Simulation summary

We ran HSE06 hybrid DFT on $\mathrm{Vac_{N}}$ in GaN (gallium(III) nitride) (charge 0, spin 1/2, about Cs symmetry, nucleus: Ga with 4 N at 1.94 to 1.95 Å, 5.57 Å from the atom with the most spin, mean of 4 alike) (remark: the isotropic part lacks core polarization) and found that its gallium-69 contact hyperfine constant is 49.1 MHz and its Ga-69 dipolar hyperfine constant A$_{dip}$ (A∥ = A$_{iso}$ + 2A_dip) is 1.99 MHz.